First-principles data

gas-phase reaction AlEt3(CO) → AlEt3 + CO by ωB97M(2)//PBE0-D3(BJ) (remark: this method missed its lab check) → bond strength as the dissociation enthalpy at T = 298 K 30.2 kJ mol⁻¹
O2 on free-standing monolayer MoS2 with 1/16 of the top-layer S atoms removed, intact molecule, surface coverage 0.72 nm^-2 by rev-vdW-DF2//r2SCAN+rVV10 (remark: not checked against measurements) → E_ads (negative for stable adsorption) -2.25 eV
gas-phase dissociative electron attachment e⁻ + Ti(C5Me5)(OMe)3 → Ti(OMe)3 + C5Me5⁻ by PBE0-D3(BJ)//ωB97X-D3(BJ) (remark: not checked against measurements) → 0 K thermochemical limit for the reaction 1.62 eV
gas-phase dissociation GaEt2 → GaEt + C2H5 by ωB97M-V//ωB97X-D3(BJ) (remark: not checked against measurements) → bond dissociation energy (BDE) at 0 K 1.19 eV
quartz (SiO2) (P3221), F on the O site, spin magnetic moments of 1 and 0 μB in charge states 0 and -1, respectively, metastable in charge state 0 by r2SCAN + one-dimensional multiphonon theory with HSE06 coupling (remark: one charge is never the lowest (negative U); it has rearranged away from the named sites; one vibration describes it poorly; near or past the s-wave limit, so it only shows fast capture; such values missed their lab check badly, and real capture can be far faster) → direct nonradiative multiphonon electron capture cross section at T = 300 K, initial charge state 0 5.2e-13 cm²
diamond cubic Si (Fd-3m), Al on Si's site next to a vacancy of Si, charge 0, spin 1/2, about C2h symmetry, nucleus: Si with 4 Si at 2.34 to 2.36 Å, 2.36 Å from the atom with the most spin, mean of 4 alike by r2SCAN on HSE06 geometries (remark: sensitive to the k-mesh; the isotropic part lacks core polarization) → A_iso(²⁹Si) -3.64 MHz, ²⁹Si dipolar hyperfine coupling T (A∥ = a_iso + 2T) -2.20 MHz
B in place of one N atom 0.8 Å below the N-terminated ε-TaN(10-11) surface by RPBE on rescaled rev-vdW-DF2 geometries (remark: the same calculation in rev-vdW-DF2 missed its lab check on pure metals) → substitution energy (B taken from gaseous BH3 minus 3/2 H2, N returned to gaseous NH3 minus 3/2 H2) 0.45 eV, E_seg (vs. equivalent site 4.8 Å deep, negative when this site is preferred) -0.10 eV
near-interfacial V_O in an amorphous HfO2/SiO2 bilayer, both layers amorphous, 0.3 Å from interface 1 in a-HfO2, coordinated by 1 Hf and 1 Si by r²SCAN (remark: one site in one model; a metastable level in HSE06; the same calculation in HSE06 missed its lab check) → +1/0 CTL referenced to the VBM of amorphous HfO2 1.65 eV
interstitial H in amorphous In-Zn oxide (In:Zn = 5:1) by HSE06 (relaxed in HSE06) (remark: a learned potential made the glass; the activation energy is too high, to judge by measurements) → standard deviation across samples of the long-range diffusion barrier starting from the lowest-energy site, charge +1 0.13 eV
c-CH2CH2CH2CH2CH2CH2CH2CH2/Cu(111) by detailed balance with unit sticking on rev-vdW-DF2 (remark: this method missed its lab check on binding energies) → log₁₀ of the desorption rate coefficient in s⁻¹ at 200 °C 10.0, log₁₀ of the desorption rate coefficient in s⁻¹ at 300 °C 11.0, log₁₀ of the desorption rate coefficient in s⁻¹ at 400 °C 11.7
the aqueous reaction Cl2 + In(OH)2(AsH2)(H2O) → AsH2Cl + InCl(OH)2(H2O), undissociated molecules at 1 mol/L in pure water, no explicit solvent by ωB97M-V/SMD//B3LYP-D4 (remark: checked against only a few measurements) → G(products) − G(reactants) at 25 °C -260.8 kJ mol⁻¹, ΔE_elec of reaction -257.3 kJ mol⁻¹
amorphous Si3N4 with 4.3 NH2 and 4.3 NH per nm², B atom (bonded to 3 F, and to N of the surface) of intact adsorbed BF3, coverage 0.86 per nm² by r2SCAN ΔSCF on r2SCAN+rVV10 geometries (remark: its lab check passed, but had no case like this; one small patch, and a learned potential made the glass; the surface is metastable, as it has a lower form) → B 1s core-level binding energy (CLBE, from the surface's pre-adsorption vacuum level, aligned to one measured peak) 197.96 eV
reaction Ru(PhEt)* → Ru(cyclo[C(CH2CH2)CHCHCHCHCH])* + H* on Ru(10-15), PhEt: ethylbenzene by rev-vdW-DF2 (remark: this method missed its lab check) → reaction barrier measured from the adsorbed reactant 0.41 eV
amorphous InGaZnO4, O atom (of a hydroxyl; neighbours Ga at 1.95 Å (which has 4 O), Ga at 2.07 Å (5 O), In at 2.53 Å (6 O); H at 0.981 Å; 0.98 Å from the defect) at interstitial H (charge -1; as a hydroxyl; nearest metals Ga at 2.5 Å, Ga at 2.5 Å, Zn at 2.6 Å, Zn at 3.0 Å and In at 3.3 Å) by HSE06 ΔSCF on r2SCAN geometries (remark: a learned potential made the glass; it may ionize in a larger cell; metals trap two of the electrons, and in HSE06 such forms are almost never as stable as charge +1; includes a lasting rearrangement of the glass; without the cell's charged background, about 0.2 eV higher per unit of positive charge) → O 1s binding energy relative to the average for oxygen in the defect-free film 1.54 eV
monoclinic HfO2 (P21/c), interstitial Co, net spin 1 μB at charge -2 and 0 μB at charge -3 by HSE06 (remark: one charge is never the lowest (negative U); may be a broken-symmetry spin state; such energies were too low in their lab check) → vertical defect-to-conduction-band transition energy, initial charge -3 1.14 eV
W (Im-3m), hydrostatic tensile loading by r²SCAN (remark: past the first instability in r2SCAN) → lowest phonon frequency at 12% mean linear strain (small-supercell wavevectors, translational modes excluded, negative if imaginary) -1.60 THz